DFT-r2SCAN run on Sc2V4O9 (space group #165) finished: magnetic moment per atom = 0.00 μB per atom
DFT-HSE06 run on La7YSc8O24 (space group #8) finished: E_f = -3.67 eV per atom